First-principles data

Within DFT (r2SCAN), MgInGa<sub>4</sub>S<sub>8</sub> in No. 216 is found to have a lowest optical phonon at the zone centre (negative if imaginary) of 69.94 cm⁻¹.
Ni2AuGa in Cmmm was studied in hybrid DFT (HSE06) (remark: without LO-TO splitting), where its highest zone-center phonon equals 259 cm-1.